Computed values

crystal; symmetry; theory; result
SrGa2As2; R-3m; hybrid DFT (HSE06); calculated bandgap 0.2 eV
hexagonal CaRhZnH; No. 187; DFT (PBEsol); "phonon-limited resistivity along the most conductive direction at 300 K 7.54 μΩ-cm; ratio of the largest to the smallest principal resistivity 1.01; resistivity due to phonon scattering at 77 K, calculated with Ziman's formula 1.12 μΩ-cm; phonon-limited (1/ρ)(dρ/dT) at T = 300 K 0.43 % per K; Drude relaxation time at 300 K 23.5 fs; PBEsol plasma energy 5.23 eV"
tetragonal AlTiTaO6; No. 113; DFT (r2SCAN); magnetic moment per atom 0.0 μ_B/atom
cubic Ba2NiH6; No. 225; DFT (LDA); volume 13 Å³/atom